compound, method, energy of the broken-symmetry doublet relative to the quartet [kJ/mol]
gaseous CoCl2(NHMe2), ωB97M-V//PBE0-D3(BJ), 70.8
gaseous TiMe, PBE0-D3(BJ), 44.7